Calculated properties

At the DFT-LDA level, SnV2S6 [C2/m, No. 12] (↑↓↑↓ spin stacking of (010) planes) shows a maximum local spin moment of 0.001 Bohr magnetons.

At the r²SCAN-L level, face-centered cubic elemental rhodium (+2% [110] uniaxial strain) shows a mean density of states in a window of roughly ±0.2 eV centred on EF of 1.429 states/eV per atom, an average vF of 5.651 10⁵ m/s, a ΔE vs. the undeformed cell of 6.777 meV atom⁻¹ and a longitudinal stress in uniaxial tension (+) or compression (−) of 7.240 GPa.

At the HSE03 level, FeAu2In [Pmmm] (+1.5% uniaxial strain along [100]) (remark: doubtful: it relaxed to a cell whose proportions differ from the given one's by over 8%) shows an atomic volume of 17.9 Å³ per atom.

At the r²SCAN+D3(BJ) level, Al2Se3S2 [Cm] (on the lattice of In2Se3S2) (remark: doubtful) shows a mh* (harmonic average over directions) of 0.581 m0.

According to r²SCAN, LuCo3CuC [P6/mmm, No. 191] (ε = +1.6% along [0001], all other strain components zero) has a theoretical VBM–CBM gap of 0.00 eV.

At the r²SCAN level, beta-YPS shows a θD from elastic constants of 559.7 K.

At the optB88-vdW level, Tl4MnSnF12 [R-3m] (remark: doubtful) shows an electron effective mass m* of 7.83 m0.

According to r²SCAN, Pb3CdTe4 [P-43m] has a heat of formation of -0.31 eV per atom.

According to GGA-PBEsol, W2MoSi2 [P4/mbm, No. 127] has an atomic volume of 14.2 Å³ per atom.

At the HSE level, Mg2Au2Ga [Immm, No. 71] shows a mean density of states in a window of roughly ±0.2 eV centred on EF of 0.233 states/eV per atom.

According to r²SCAN, BaSrSn4 [P2/m, No. 10] has a heat of formation of -0.65 eV per atom.

According to r²SCAN+rVV10, Ba2NiCu3Si2 [P3m1, No. 156] has a mean density of states in a window of roughly ±0.2 eV centred on EF of 0.394 states/eV per atom.